Simulation summary

1. SSeV (P3m1, No. 156): LDA density of electronic states g(E) within roughly 0.4 eV on either side of the Fermi level 0.689 states/eV per atom, spin polarization P close to the Fermi level -7.17 %, highest spin moment of any atom 0.540 μB
2. Cd$_{3}$S$_{2}$SnTe$_{2}$ (P4/mmm, No. 123), under 2 GPa pressure: r²SCAN density of electronic states g(E) within roughly 0.2 eV on either side of the Fermi level 0.136 states/eV per atom
3. MnNi$_{4}$O$_{8}$V (Imm2, No. 44): PBE+U net magnetic moment μ 0.29 Bohr magnetons per atom
4. NbSe$_{8}$Sn$_{3}$ (P$\bar{6}$m2, No. 187): LDA density of electronic states g(E) within roughly 0.4 eV on either side of the Fermi level 0.513 states/eV per atom